First-principles data

Task: estimate the r²SCAN result for Sc4HfN4 [R-3m].
Answer: elastic constant C11 377 GPa, elastic constant C12 88.7 GPa, elastic constant C13 65.5 GPa, elastic constant C33 302 GPa, elastic constant C44 54.6 GPa and elastic constant C14 -11.2 GPa

Q: What does r²SCAN give for Ca2Ni3RuAs4 [P-4m2]?
A: The E_form is -0.69 eV per atom.

Q: What does r²SCAN give for BaNiRh2 [R-3m]?
A: The shortest Ni–Rh distance is 2.51 angstrom and the shortest Ba–Rh distance is 3.00 angstrom.

Q: What does r2SCAN+rVV10 give for AuSnTe3 [P-1]?
A: The wavelength of the reflectance dip is 700 nm and the reflectivity at the bottom of the spectral dip is 44 %.